Computed values

We ran rVV10 on W4SiSe7 in #8 (far pair) (remark: doubtful: the moment doesn't fit the electron count, so bands are partly filled on this k-mesh) and found that its net spin magnetic moment per cell is 0.603 μB and its largest atomic spin magnetic moment is 0.079 μB.
We ran r2SCAN+SOC on the (001) surface of Pd2B in Pnnm (6.2 Å film) (remark: doubtful) and found that its D(E) averaged from about 0.2 eV below to about 0.2 eV above E_F is 0.415 states/eV per atom.
When a (100)-oriented surface of BaAuZn2Si in #107 (4.4 Å film) is calculated with DFT-PBEsol, the γ_surf is 0.91 J/m2.
We ran SCAN+rVV10 on Mo_Ta in L12 TaCo3 in #221 (1 in 8) (remark: doubtful: it includes the strain energy of another functional's geometry) and found that its substitution energy E_sub is 1.03 eV.